Calculated properties

Compound  Case  Functional  Remark  Passivation reaction energy (negative if exothermic) exchanging atoms with orthorhombic S8 and H2 molecules (Fermi level at mid-gap of Si0.75Ge0.25) [eV]  ΔE_pass for H2S → 1/2 H2 passivation (exothermic < 0), EF at midgap of Si0.75Ge0.25 [eV]
SiO2/Si0.75Ge0.25(110) strained to Si  Si dangling bond (backed by three Si, a centre of the Pb family) with added SH near the interface, 0.8 angstroms inside the Si0.75Ge0.25 from interface 2  HISS  one site in one model; the site was built around H, so may be tight; a lower structure may be missing; not checked against measurements  -0.61  -0.12